* Pt2Hf (space group I4/mmm): HSE06 hybrid DFT E_form -1.20 eV/atom
* CGe5 (space group P3m1): r2SCAN meta-GGA E_form 0.43 eV/atom
* Zr4AsP3Te2Se2 (space group P1): r2SCAN meta-GGA E_form -1.12 eV/atom
* RuIr (space group P3m1): DFT-LDA (remark: doubtful: it includes the strain energy of another functional's geometry) E_form 0.02 eV/atom
* InZnPd10 (space group C2/m): r2SCAN+SOC (remark: doubtful: it includes the strain energy of another functional's geometry) E_form -0.30 eV/atom
* chalcopyrite AlCuSe2: SCAN (remark: doubtful: it includes the strain energy of another functional's geometry) E_form -0.72 eV/atom
* InAl3As3Bi (space group P3m1): DFT (PBEsol) E_form -0.19 eV/atom
* InCdWF6 (space group P312): vdW-DF-cx (remark: doubtful: the cells may be in different spin or electronic states, so their differences needn't come from the stated change) E_form -2.03 eV/atom
* Pb4SeS2Te (space group Cmmm): MACE-MPA-0 (machine-learned potential) E_form -0.48 eV/atom
* HgPbSeTe (space group Cm): r2SCAN meta-GGA E_form -0.33 eV/atom
* V2Ni3O8 (space group Cmce): N12 E_form -1.52 eV/atom
* RuNb2 (space group P4/mmm): GAM E_form -0.19 eV/atom
* ZnBeI3Br (space group P1): LAK (remark: doubtful: it includes the strain energy of another functional's geometry) E_form -0.94 eV/atom
* A15 IrMo3: r2SCAN-L E_form -0.08 eV/atom
* InVHfC (space group P-3m1): PET-OMAD-S (machine-learned potential) E_form -0.55 eV/atom
* Nb2Ta2Hf (space group C2/m): optB88-vdW (remark: doubtful: it includes the strain energy of another functional's geometry) E_form 0.04 eV/atom
* Sn4Al4Sc3Y (space group Cm): r2SCAN meta-GGA E_form -0.46 eV/atom
* Li3HF2 (space group C2/c): DFT (PBEsol) E_form -2.12 eV/atom
* Ta2AuMg (space group P4/mmm): rSCAN E_form 0.18 eV/atom
* AgPtSr6 (space group Amm2): r2SCAN meta-GGA E_form -0.34 eV/atom
* PdNbSi (space group P63/mmc): mBEEF E_form -0.50 eV/atom
* GaNaTe2 (space group P-3m1): r2SCAN meta-GGA E_form -0.56 eV/atom
* K2CdGeO4 (space group I-4): BEEF-vdW E_form -1.66 eV/atom
* Sc5Ga3N8 (space group P4mm): SG4 E_form -1.24 eV/atom
* Sn2SiGe3 (space group P3m1): PBEsol+SOC (remark: doubtful: it includes the strain energy of another functional's geometry) E_form 0.09 eV/atom
* AlGaLu3N5 (space group I4mm): HSE06 hybrid DFT E_form -1.18 eV/atom
* Ru2HfB2 (space group I4/mmm): BEEF-vdW E_form -0.44 eV/atom
* AlGa2In2Sb5 (space group R3m): DFT-LDA (remark: doubtful: it includes the strain energy of another functional's geometry) E_form -0.08 eV/atom
* Al5Ga2P4Sb3 (space group R3m): SevenNet-l3i5 (machine-learned potential) E_form -0.34 eV/atom
* CoPtSi (space group P4/nmm): optB86b-vdW E_form -0.54 eV/atom
* Sn3Ag2Sr (space group P6/mmm): MS-PBEl E_form -0.28 eV/atom
* RhIrMo2 (space group P4/mmm): PET-MAD-S 1.6 (machine-learned potential) E_form -0.22 eV/atom